H-transfer step from adsorbed CH3CH2C to the Rh(111) surface, CH3CH2C* → CH3CHC* + H* by RPBE//rev-vdW-DF2 (remark: not checked against measurements) → ΔE of reaction with adsorbates at infinite separation 0.30 eV
elementary step *MoO2Br2 + *AlH3 → *AlH3Br + *MoO2Br on the Mo(110) surface by rev-vdW-DF2 (remark: this method puts whole depositions too far uphill; a bond is so stretched that an adsorbate may be little more than its pieces) → ΔE of reaction with adsorbates at infinite separation 0.10 eV
surface reaction CHC* → C2* + H* on the Si-terminated MnP-type RhSi(011) surface (axes b < a < c) by r2SCAN+rVV10//rev-vdW-DF2 (remark: not checked against measurements) → ΔE of reaction with adsorbates at infinite separation 0.84 eV
reaction Co(tmeda)Cl2* + SiI3* → Co(tmeda)Cl* + SiClI3* on Si-terminated CoSi2(111), tmeda: tetramethylethylenediamine by optB88-vdW//rev-vdW-DF2 (remark: this method puts whole depositions too far uphill) → ΔE of reaction with adsorbates at infinite separation 0.09 eV
reaction Ta(HN(CH3)2)(N(CH3)2)2N* → Ta(N(CH3)2)2N* + HN(CH3)2* on N-terminated ε-TaN(10-11) by RPBE//rev-vdW-DF2 (remark: this method puts whole depositions too far uphill) → ΔE of reaction with adsorbates at infinite separation -1.32 eV
Si0.5Ge0.5(100)-(2×1) with its dimer atoms each bearing one Cl, etch step (*Si)SiCl3 + Cl(g) → *Si• + SiCl4(g) (Cl• breaking the last Si-Si back bond; once the site has reacted with 2 Cl2), surface unit cell of 1.22 nm² by rev-vdW-DF2//r2SCAN+rVV10 (remark: not checked against measurements; includes the strain of a crowded layer; one random arrangement of the alloy; other bonds change too; without the halogen atom's spin-orbit coupling) → overall reaction energy, separated reactants to separated products -4.03 eV, energy of the adsorbed product state with respect to the separated reactants -4.33 eV
H-covered Si(001)-2×1, strained by +3.0% in its plane, reaction SiH2(g) + H* → SiH3* (insertion in a surface bond) at a surface Si atom, 2.51 nm² cell by rev-vdW-DF2//r2SCAN+rVV10 (remark: not checked against measurements; a structure isn't fully relaxed) → energy change on going from the separated reactants to the product -2.75 eV
surface step CH2CH(CH2)O* + O* → CH2CH(CH)O* + OH* on the (111) face of iridium by r2SCAN+rVV10//rev-vdW-DF2 (remark: not checked against measurements) → ΔE of reaction with adsorbates at infinite separation 0.72 eV
a-HfO2, reaction Hf-O + H2O → Hf-OH + H-O of one molecule with one Hf-O bond, attack at the Hf of one HfO7 unit, 2.48 Å bond taken as typical, leaving O shared by 3 Hf at 96° and 138° to this bond by r2SCAN on r2SCAN+rVV10 geometries (remark: the same calculation in r2SCAN+rVV10 missed its lab check on reaction energies; a learned potential made the glass; other bonds change too; the search is unsure in glasses with a metal; includes a lasting rearrangement of the glass; the search may have missed a lower form) → reaction energy relative to the gas-phase molecule and the pristine glass (negative = exothermic) -0.05 eV
loss of one H atom from adsorbed CH3CH2CHC to the Al/Rh-terminated RhAl(110) surface, leaving CH3CHCHC* and H* by rev-vdW-DF2 (remark: not checked against measurements) → ΔE of reaction with adsorbates at infinite separation 0.13 eV
reaction Ti(N(CH3)2)(Cp)* → Ti(Cp)* + N(CH3)2* on Si-terminated TiSi(210) (axes b < c < a) by RPBE//rev-vdW-DF2 (remark: this method puts whole depositions too far uphill) → ΔE of reaction with adsorbates at infinite separation 0.60 eV
a-SiO2 with a surface OH coverage of 4.1 per nm², reaction O-H* + InMe3 → O-InMe2* + CH4 (InMe3 = trimethylindium), 1.45 nm² surface unit cell by ωB97M-V//r2SCAN+rVV10 (remark: not checked against measurements; one patch of a glass that a learned potential made; the slab has a lower form) → E(adsorbed products) − E(separated reactants) -2.01 eV, overall reaction energy, separated reactants to separated products -1.85 eV, energy cost of desorbing the volatile by-product 0.16 eV